## PbMgTi2O6 [R-3]
r²SCAN+rVV10 results
calculated energy gap: 2.92 eV

## Ba2CrRuO6 [R-3m], transition: Curie
r²SCAN linear response results
Weiss temperature from linear-response exchange parameters: -878 K
width of the magnon spectrum calculated by linear response: 208 meV

## GeSi4O10 [P4/mcc]
DFT (r2SCAN) results
calculated energy gap: 5.84 eV

## Cl₆Li₂Re [C2/m]
r²SCAN+rVV10 results
largest local moment: 1.60 μ_B
μ0M: 0.00 T
lowest energy among non-FM spin configurations, referenced to FM: -14 meV per magnetic atom

## AgCl₃Mn [R3c]
r²SCAN+rVV10 results
volume per atom: 21.6 Å^3/atom

## RaBaSiS4 [Pnma]
r²SCAN+rVV10 results
heat of formation: -1.89 eV/atom

## AlCl₆Fe [R3]
r²SCAN+rVV10 results
largest local moment: 3.96 μ_B
μ0M: 0.00 T
lowest energy among non-FM spin configurations, referenced to FM: -7 meV per magnetic atom

## UWB4 [Cmmm]
DFT (r2SCAN) results
bulk modulus B0: 240 GPa

## CuRbSe₄Y₂ [Cmcm]
DFT (r2SCAN) results
energy cost of selenium loss to the elemental solid: 0.86 eV per Se atom
weight loss as selenium in the first decomposition step: 6.1 %

## BiBr₃Li₄S₂ [P3m1]
r²SCAN with spin-orbit coupling results
r²SCAN spin-splitting energy ΔE at the VBM: 6 meV
CB-edge spin splitting Δc from r2SCAN: 53 meV
r2SCAN Rashba coefficient αR at the CBM: 0.83 eV Å
fraction of the CBM spin texture along a single axis (r2SCAN): 50 %
r²SCAN-calculated overall uniaxial share of spin polarisation at the conduction band edge: 50 %

## IrB [P63/mmc], (10-11) surface
DFT (r2SCAN) results
work function Φ: 5.33 eV

## SrEuCu4O4 [I-4m2]
DFT (r2SCAN) results
crystallographic density Dx: 6.42 g/cm^3
crystal binding energy relative to isolated atoms: 4.60 eV/atom
density of states at the Fermi level: 0.03 per eV per atom